First-principles data

1. Ca$_{3}$Mg$_{4}$Ge$_{4}$ in C2/m, no. 12, substitutional Sb on the Ge site (SbGe) (6-fold site), sublattice concentration 1/12: LAK density of states within about 0.4 eV of the Fermi level 0.157 states/eV per atom
2. Nb3WSi2C6 in P3m1, Ga substituting for Si (site 1 of 2), 1 in 6: PBEsol density of states within about 0.4 eV of the Fermi level 0.426 states/eV per atom
3. BaSc$_{2}$Ni$_{9}$ in R$\bar{3}$m, no. 166, substitutional Lu on the Sc site (LuSc), doped with 12.5% lutetium: r²SCAN density of states within about 0.4 eV of the Fermi level 0.878 states/eV per atom, spin polarisation near the Fermi level -37.69 %, largest spin moment on one atom 0.352 μB
4. Ca$_{2}$AgSi$_{3}$ in Fmmm, no. 69: LDA density of states within about 0.4 eV of the Fermi level 0.241 states/eV per atom
5. Sr$_{2}$PtNSb in P4/mmm, no. 123, substitutional Sn on the Sb site (SnSb), sublattice concentration 1/6: r²SCAN density of states within about 0.4 eV of the Fermi level 0.291 states/eV per atom
6. ordered W$_{1.5}$Mo$_{0.5}$SiC$_{3}$ in P3m1, no. 156: HSE06 density of states within about 0.4 eV of the Fermi level 0.377 states/eV per atom
7. ordered Sn$_{1.5}$Si$_{2.5}$GeC$_{3}$ in P1, no. 1, substitutional P on the C site (PC) (site 4 of 6), sublattice concentration 1/12: r²SCAN (remark: doubtful: the cells may differ in a second way, such as a distortion that only some of them made, so their differences needn't come from the stated change) density of states within about 0.4 eV of the Fermi level 0.169 states/eV per atom
8. Ir$_{2}$PdSn$_{4}$ in R$\bar{3}$m, no. 166, substitutional Cd on the Sn site (CdSn) (6-fold site), sublattice concentration 1/16: PBEsol density of states within about 0.4 eV of the Fermi level 0.440 states/eV per atom
9. Y$_{2}$HfN$_{3}$ in I4/mmm, no. 139, neutral Hf vacancy (VHf), calculated in a cell of 30 atoms: r2SCAN+SOC density of states within about 0.4 eV of the Fermi level 0.103 states/eV per atom
10. HfZrCS in P$\bar{3}$m1, no. 164, neutral S vacancy (VS), calculated in a cell of 32 atoms: r2SCAN-L density of states within about 0.4 eV of the Fermi level 0.272 states/eV per atom
11. Y$_{5}$Pd$_{4}$Ga in P4/mmm, no. 123, neutral Y vacancy (VY) (site 1 of 3), calculated in a cell of 40 atoms: r²SCAN density of states within about 0.4 eV of the Fermi level 0.555 states/eV per atom
12. anti-NiAs-type NbN, substitutional As on the N site (AsN), sublattice concentration 1/18: PBEsol density of states within about 0.4 eV of the Fermi level 0.243 states/eV per atom